DFT results

r2SCAN predicts that SnGeTi2O8 (No. 143) (remark: doubtful: the cell and its end members may not have kept one structure) has a mixing enthalpy with respect to P312 GeTiO4 and P312 SnTiO4 of 1.143 meV/atom.